Simulation summary

- monoclinic HfO2 [P2_1/c], substitutional Cu impurity at the Hf site (Cu_Hf), charge -2, spin 1/2, about C1 symmetry, nucleus: Hf with 7 O at 1.99 to 2.27 Å, 3.73 Å from the atom with the most spin: PBEsol on HSE06 geometries (remark: hardly checked against measurements for such a metal; the isotropic part lacks core polarization) ¹⁷⁷Hf isotropic hyperfine parameter a_iso 8.35 MHz, dipolar ¹⁷⁷Hf hyperfine coupling constant T (A∥ = a_iso + 2T) 1.00 MHz